Calculated properties

A surface W atom (bonded to 10 W, and to O of the adsorbate; 0.1 Å above the adsorbate-free surface's top heavy atom) beside reacted CoCp(CO)2 (split into C6H5CoO (on W) and CO (on W)) on clean W(110) (surface coverage 0.88 nm⁻²) was studied in RPBE ΔSCF on r2SCAN+rVV10 geometries (remark: its lab check passed, but had no case like this; other products may be lower), where its binding energy of the W 4f7/2 photoemission line (zero at the Fermi level, calibrated using one measured line) equals 31.40 eV and its binding energy offset of the tungsten 4f7/2 photoemission peak from the substrate's own peak equals 0.00 eV.